DFT results

With dielectric-dependent range-separated hybrid r2SCAN, we obtain for Hf-substitutional Co in freestanding ML 1T-HfS₂ (remark: the defect holds the carrier little better than the perfect sheet does; a charge is only barely stable; such values missed their lab check) a transition level above valence band (+2/+1) of 0.21 eV, a transition level below conduction band (+2/+1) of 2.85 eV and a transition level relative to the vacuum level (+2/+1) of -7.29 eV. Calculations on one Al atom incorporated in the a-SiC:H network with 42% H (average of the lowest-energy sites of the cells) with HSE06 on r2SCAN geometries (remark: not checked against measurements; the glass is a bond-switching model) yield a transition level above valence band (+1/0) of 1.74 eV.